First-principles data

(101)-oriented intermetallic SrNi4In2 surface (I4/mcm, no. 140), d_slab = 5.5 Å
functional: HSE06 hybrid DFT
remark: doubtful: it includes the strain energy of another functional's geometry
specific surface energy: 1.05 J/m2

Hf2ZrCo2Si3 (hafnium zirconium cobalt silicide) (Cmcm, no. 63), neutral Va(Si) center (next to 3 Co, 4 Hf, 1 Si and 1 Zr), pure-element reservoirs, 48-atom supercell
functional: SG4
remark: doubtful: it includes the strain energy of another functional's geometry
defect formation energy: 3.66 eV